Computed values

crystal  space group  system  functional  result
wurtzite AlN  P63mc  Sc on Al's site next to Zr on Al's site, charge -1, spin 1, about Cs symmetry, nucleus: Al with 4 N at 1.87 to 1.88 Å, 2.89 Å from the atom with the most spin, mean of 2 alike  DFT-HSE06  ²⁷Al nuclear quadrupole coupling constant (NQCC) -3.03 MHz; EFG asymmetry parameter η 0.83; Voronoi spin population of the atom 0.057 electrons; s-orbital spin population in the atom's PAW sphere 0.001 electrons; p-orbital spin population in the atom's PAW sphere 0.003 electrons; d contribution to the site's PAW-sphere spin magnetisation 0.010 electrons
sapphire (alumina)  -  point defect Hg_Al, charge +1, spin 1, about C3 symmetry, nucleus: Al with 6 O at 1.84 to 1.98 Å, 3.27 Å from the atom with the most spin, mean of 3 alike  r²SCAN on HSE06 geometries  ²⁷Al nuclear quadrupole coupling constant (NQCC) 2.56 MHz; Voronoi spin population of the atom -0.001 electrons